Computed values

We ran r²SCAN+rVV10 on InGaBP₃ (space group P6₃mc, No. 186) ((0001)-plane biaxial strain: -3%) and found that its volume is 17.9 Å3/atom.
When silicon ditelluride (space group I4̄2d, No. 122) is calculated with HSE06 hybrid DFT, the theoretical electronic band gap is 1.75 eV.